First-principles data

Formula; Method; Remark; D(0 K) [eV]
gas-phase dissociation MoCl2(OMe)⁻ → MoCl2⁻ + OCH3; ωB97M-V//ωB97X-D3(BJ); not checked against measurements; 3.16
the gas-phase dissociation GeHMeCl2⁺ → GeMeCl2 + H⁺; ωB97M-V//ωB97X-D3(BJ); not checked against measurements; 6.28
gas-phase dissociation In(allyl)Me2⁺ → In(allyl)Me⁺ + CH3; ωB97M-V//ωB97X-D3(BJ); not checked against measurements; 1.50
gas-phase dissociation InMe(OMe)2⁻ → InMe(OMe) + OCH3⁻; ωB97M-V//ωB97X-D3(BJ); not checked against measurements; 2.55
gas-phase cleavage of the parent ion CrO₂Cl(NH₂)⁺ into the fragment ion CrO₂(NH₂)⁺ and atomic Cl; ωB97M-V//ωB97X-D3(BJ); "not checked against measurements; the double hybrid and the other functionals disagree"; 2.30
gas-phase reaction SiOF₂⁻ → SiF₂ + O⁻; ωB97M-V//ωB97X-D3(BJ); not checked against measurements; 5.11
gas-phase reaction IrCl₂Br₂⁻ → IrClBr₂ + Cl⁻; ωB97M-V//ωB97X-D3(BJ); not checked against measurements; 3.28
gas-phase reaction COCl₂⁻ → ClCO + Cl⁻; ωB97M-V//ωB97X-D3(BJ); not checked against measurements; 0.91
RuF(CO)⁻ + CO dissociation channel of gas-phase RuF(CO)₂⁻; ωB97M-V//ωB97X-D3(BJ); "not checked against measurements; unsure, as CCSD(T) disagrees"; 2.25
gas-phase dissociation Sn(CH2tBu)Cl3⁺ → Sn(CH2tBu)Cl2⁺ + Cl; ωB97M-V//ωB97X-D3(BJ); "not checked against measurements; the ion is at best metastable"; 1.45
gas-phase cleavage of the parent ion GeOCl₂⁺ into the fragment ion GeOCl⁺ and atomic Cl; ωB97M-V//ωB97X-D3(BJ); not checked against measurements; 2.50
gas-phase dissociation InMe2(NHtBu)⁻ → InMe2 + NHtBu⁻; ωB97M-V//ωB97X-D3(BJ); not checked against measurements; 2.57
the gas-phase dissociation SiH2(OEt)⁺ → SiH2 + OEt⁺ (rearranged); ωB97M-V//ωB97X-D3(BJ); not checked against measurements; 3.05
gas-phase dissociation TiCl3(OEt)⁺ → TiCl3 + OEt⁺ (rearranged); ωB97M-V//ωB97X-D3(BJ); "not checked against measurements; the ion is at best metastable"; -0.26
gas-phase reaction TiCl₄(NH₃)⁻ → TiCl₃(NH₃) + Cl⁻; ωB97M-V//ωB97X-D3(BJ); "not checked against measurements; far from the other functionals"; 2.28
the gas-phase dissociation TaF2(OH)⁺ → TaF2 + OH⁺; ωB97M-V//ωB97X-D3(BJ); "not checked against measurements; a ground state's spin is unsure"; 11.09